Computed values

Formula & Symmetry & System & Functional & Result \\
\hline
Cu$_{2}$Ag & No. 164 & (10$\bar{1}$0) face, 11.7 Å slab & DFT (PBEsol) & density of states within about 0.2 eV of the Fermi level 0.286 states/eV per atom \\
WC & P63/mmc & - & DFT (PBEsol) & density of states within about 0.2 eV of the Fermi level 0.277 states/eV per atom \\
NbTaSe$_{8}$ & No. 89 & (100) face, 5.9 Å slab & r2SCAN meta-GGA & density of states within about 0.2 eV of the Fermi level 0.335 states/eV per atom \\
Co2PtCu & Pmmm & (110) surface, 4.2 Å film & DFT (PBEsol) & density of states within about 0.2 eV of the Fermi level 1.088 states/eV per atom; spin polarisation near the Fermi level -64.57 %; largest spin moment on one atom 1.818 μB \\
HfZrN2 & Pmmn & (100) surface, 9.4 Å film & DFT (PBEsol) & density of states within about 0.2 eV of the Fermi level 0.519 states/eV per atom \\
CuNiCo & No. 12 & (100) face, 6.1 Å slab & DFT (PBE) & density of states within about 0.2 eV of the Fermi level 1.395 states/eV per atom; spin polarisation near the Fermi level -76.24 %; largest spin moment on one atom 1.747 μB \\
CuNi & - & (001)-cut slab, ~8 Å slab cut parallel to {311} of the cubic parent structure, with Fe occupying the outermost Cu sites & DFT-LDA & density of states within about 0.2 eV of the Fermi level 1.018 states/eV per atom; spin polarisation near the Fermi level -55.59 %; largest spin moment on one atom 2.708 μB \\
WNbTe4 & Pmn21 & nanosheet, N = 2 layers & PBE+D3(BJ) & density of states within about 0.2 eV of the Fermi level 0.394 states/eV per atom \\
PtFe$_{3}$ & - & (111)-cut slab, thickness ≈ 11 Å, Mn substituted for the outermost Fe & revPBE & density of states within about 0.2 eV of the Fermi level 1.076 states/eV per atom; spin polarisation near the Fermi level -50.85 %; largest spin moment on one atom 3.631 μB \\
rock-salt TiN & - & - & DFT (PBEsol) & density of states within about 0.2 eV of the Fermi level 0.404 states/eV per atom; mean Fermi velocity 7.327 10⁵ m/s \\
Ni$_{2}$SrGe$_{2}$ & No. 139 & (101) face, 11.5 Å slab & DFT (PBEsol) & density of states within about 0.2 eV of the Fermi level 0.668 states/eV per atom \\
PdTiSi$_{2}$ & No. 26 & (110) face, 8.8 Å slab & MS2 & density of states within about 0.2 eV of the Fermi level 0.510 states/eV per atom \\
beta-Co & - & (111) face, 22.0 Å slab & DFT (PBE) & density of states within about 0.2 eV of the Fermi level 1.054 states/eV per atom; spin polarisation near the Fermi level -70.91 %; largest spin moment on one atom 1.756 μB \\
NbTaAsP & No. 44 & - & DFT (PBEsol) & density of states within about 0.2 eV of the Fermi level 0.148 states/eV per atom \\
Cd & No. 139 & (101) face, 13.9 Å slab & r²SCAN+rVV10 & density of states within about 0.2 eV of the Fermi level 0.388 states/eV per atom \\
C54 TiSi$_{2}$ & No. 70 & (100) face, 3.6 Å slab & DFT-LDA & density of states within about 0.2 eV of the Fermi level 0.693 states/eV per atom \\